DFT results

HISS gives the Te-Se pair (TeSi–SeSi) in silicon (total spin moment of 0 μB in the +2 charge state and 1 μB in the +1 charge state) (remark: such barriers missed their lab check, and real ones can be far lower) a Marcus barrier for electron capture in charge state +2 of 0.88 eV.

DD-r2SCAN predicts that Cu on Si's site in Si2N2O (space group Cmc21) (net spin 4 μB at charge +1 and 3 μB at charge 0) (remark: such barriers missed their lab check, and real ones can be far lower) has a non-radiative hole-capture barrier by Marcus theory, starting from charge state 0 of 0.06 eV.

HSE06 gives a Re dopant on a Mg site (ReMg) in magnesium oxide (total spin moment of 2 μB in the +1 charge state and 1 μB in the 0 charge state) (remark: the carrier changes its orbital on the way; such barriers missed their lab check, and real ones can be far lower) a Marcus barrier for electron capture in charge state +1 of 0.11 eV and a non-radiative hole-capture barrier by Marcus theory, starting from charge state 0 of 2.40 eV.

DD-r2SCAN gives the O-H pair (O$_{\mathrm{i}}$–H$_{\mathrm{i}}$) in monoclinic hafnium oxide (space group P2$_1$/c, monoclinic) (M$_{tot}$ = 1 μ_B at q = +2, M$_{tot}$ = 0 μ_B at q = +1, metastable state at q = +2) (remark: the pair isn't bound at some charges; the carrier changes its orbital on the way; one charge is only metastable; the host also self-traps holes; such barriers missed their lab check, and real ones can be far lower) a non-radiative hole-capture barrier by Marcus theory, starting from charge state +1 of 0.07 eV.

r²SCAN gives Au on C's site in C (space group Fd-3m) (net spin 2 μB at charge -1 and 1 μB at charge -2) (remark: the carrier changes its orbital on the way; such barriers missed their lab check, and real ones can be far lower) a Marcus barrier for electron capture in charge state -1 of 0.02 eV.

HISS predicts that the vacancy-C pair (VO–CSi) in low quartz (silica) (M$_{tot}$ = 0 μ_B at q = +2, M$_{tot}$ = 1 μ_B at q = +1, metastable state at q = +1) (remark: one charge is never the lowest (negative U); an unsure charge correction; other motions may carry the capture; such barriers missed their lab check, and real ones can be far lower) has a Marcus barrier for electron capture in charge state +2 of 0.20 eV.

DD-r2SCAN predicts that Mg on Ga's site next to a vacancy of Ga in β-Ga2O3 (space group C2/m) (on the Ga site with 4 O neighbours at a mean 1.84 Å and the Ga site with 4 O neighbours at a mean 1.84 Å, net spin 2 μB at charge +2 and 1 μB at charge +1) (remark: the same atoms are lower as another defect; such barriers missed their lab check, and real ones can be far lower) has a Marcus barrier for electron capture in charge state +2 of 1.27 eV.

r²SCAN predicts that Sn on La's site in hexagonal La2O3 (space group P-3m1) (net spin 0 μB at charge +1 and 1 μB at charge 0, in a metastable form at charge 0) (remark: one charge is never the lowest (negative U); the carrier changes its orbital on the way; one vibration describes it poorly; the host also self-traps holes; from an extrapolated curve; such barriers missed their lab check, and real ones can be far lower) has a non-radiative hole-capture barrier by Marcus theory, starting from charge state 0 of 0.09 eV.

r²SCAN gives a Mg dopant on a Zr site (MgZr) in monoclinic zirconia (total spin moment of 0 μB in the 0 charge state and 1 μB in the -1 charge state) (remark: one charge is never the lowest (negative U); one vibration describes it poorly; the host also self-traps holes; from an extrapolated curve; such barriers missed their lab check, and real ones can be far lower) a non-radiative hole-capture barrier by Marcus theory, starting from charge state -1 of 0.38 eV.

HISS gives an Au dopant on a Ge site (AuGe) in tetragonal germanium dioxide (M$_{tot}$ = 0 μ_B at q = +1, M$_{tot}$ = 1 μ_B at q = 0, metastable state at q = 0) (remark: the carrier changes its orbital on the way; such barriers missed their lab check, and real ones can be far lower) a Marcus barrier for electron capture in charge state +1 of 0.33 eV, a classical hole trapping barrier from configuration-coordinate potential energy curves, defect charge 0 before capture of 0.34 eV and a non-radiative hole-capture barrier by Marcus theory, starting from charge state 0 of 0.30 eV.

DD-r2SCAN predicts that the vacancy-Ga pair (VIn–GaIn) in bixbyite indium oxide (6-fold O-coordinated In site (mean distance 2.19 Å) and 6-fold O-coordinated In site (mean distance 2.19 Å), total magnetic moment 3 μB for q = +2 and 2 μB for q = +1) (remark: the same atoms are lower as another defect; such barriers missed their lab check, and real ones can be far lower) has a Marcus barrier for electron capture in charge state +2 of 0.37 eV.

HSE06 gives a Li dopant on an Al site (LiAl) in aluminum nitride (total spin moment of 2 μB in the 0 charge state and 1 μB in the -1 charge state) (remark: the carrier changes its orbital on the way; such barriers missed their lab check, and real ones can be far lower) a non-radiative hole-capture barrier by Marcus theory, starting from charge state -1 of 0.06 eV.

r²SCAN predicts that a Cu dopant on a Si site (CuSi) in zinc-blende Si$_{0.5}$Ge$_{0.5}$ (ordered compound, not a random alloy, M$_{tot}$(q = -2) = 1 μB, M$_{tot}$(q = -3) = 0 μB) (remark: one charge would lose its carrier to a band; such barriers missed their lab check, and real ones can be far lower) has a Marcus barrier for electron capture in charge state -2 of 0.09 eV and a non-radiative hole-capture barrier by Marcus theory, starting from charge state -3 of 2.02 eV.

HISS predicts that Ge on Zn's site in zinc-blende ZnS (space group F-43m) (net spin 1 μB at charge +1 and 0 μB at charge 0) (remark: such barriers missed their lab check, and real ones can be far lower) has a Marcus barrier for electron capture in charge state +1 of 0.54 eV, a classical hole trapping barrier from configuration-coordinate potential energy curves, defect charge 0 before capture of 1.00 eV and a non-radiative hole-capture barrier by Marcus theory, starting from charge state 0 of 0.58 eV.

r²SCAN gives Be on Ga's site next to Zn on Ga's site in wurtzite GaN (space group P63mc) (net spin 1 μB at charge +1 and 0 μB at charge 0) (remark: one charge is never the lowest (negative U); from an extrapolated curve; such barriers missed their lab check, and real ones can be far lower) a Marcus barrier for electron capture in charge state +1 of 0.50 eV, a classical hole trapping barrier from configuration-coordinate potential energy curves, defect charge 0 before capture of 0.20 eV and a non-radiative hole-capture barrier by Marcus theory, starting from charge state 0 of 0.21 eV.

HSE06 predicts that an Au dopant on an Al site (AuAl) in sapphire (alumina) (total spin moment of 1 μB in the +1 charge state and 2 μB in the 0 charge state) (remark: such barriers missed their lab check, and real ones can be far lower) has a non-radiative hole-capture barrier by Marcus theory, starting from charge state 0 of 0.21 eV.

r²SCAN gives the Mg-B pair (MgSi–BC) in 4H-silicon carbide (space group P6$_3$mc, hexagonal) (hk configuration, Si(h) and C(k) sites, total magnetic moment 1 μ_B for q = 0 and 0 μ_B for q = -1) (remark: one charge is never the lowest (negative U); such barriers missed their lab check, and real ones can be far lower) a non-radiative hole-capture barrier by Marcus theory, starting from charge state -1 of 0.04 eV.

HISS predicts that the vacancy-Zn pair (VAs–ZnGa) in gallium arsenide (M$_{tot}$ = 1 μ_B at q = +1, M$_{tot}$ = 0 μ_B at q = 0, metastable state at q = 0) (remark: one charge is never the lowest (negative U); one vibration describes it poorly; from an extrapolated curve; such barriers missed their lab check, and real ones can be far lower) has a non-radiative hole-capture barrier by Marcus theory, starting from charge state 0 of 0.05 eV.

r²SCAN gives a Ni dopant on a Ti site (NiTi) in rutile (titanium dioxide) (total spin moment of 1 μB in the -1 charge state and 2 μB in the -2 charge state) (remark: the carrier changes its orbital on the way; depends on the cell's size; the host also self-traps holes; such barriers missed their lab check, and real ones can be far lower) a non-radiative hole-capture barrier by Marcus theory, starting from charge state -2 of 0.03 eV.

DD-r2SCAN gives the vacancy-Hf pair (VGa–HfIn) in IGZO (space group P2/m, monoclinic) (ordered cation arrangement, at the In site with 6 O nearest neighbours, mean distance 2.19 Å, net magnetization 3 μB in charge state +3 and 2 μB in charge state +2) (remark: the same atoms are lower as another defect; the spin is unsure; an unsure charge correction; such barriers missed their lab check, and real ones can be far lower) a Marcus barrier for electron capture in charge state +3 of 0.60 eV and a non-radiative hole-capture barrier by Marcus theory, starting from charge state +2 of 0.00 eV.

r²SCAN gives vanadium (V, which isn't a vacancy) on Ga's site in zinc-blende GaP (space group F-43m) (net spin 2 μB at charge 0 and 3 μB at charge -1) (remark: such barriers missed their lab check, and real ones can be far lower) a Marcus barrier for electron capture in charge state 0 of 0.08 eV and a non-radiative hole-capture barrier by Marcus theory, starting from charge state -1 of 2.42 eV.